Computed values

MnF<sub>2</sub> [P-31m, no. 162]
functional: DFT-PBE
D<sub>calc</sub>: 3.89 g/cm^3
energy relative to the most stable decomposition products: 32 meV per atom
cohesive energy per atom: 4.38 eV/atom
expt.: MnF2 (P42/mnm): density 3.98 g/cm³ (single crystal), cohesive energy 4.44 eV per atom (heats of formation)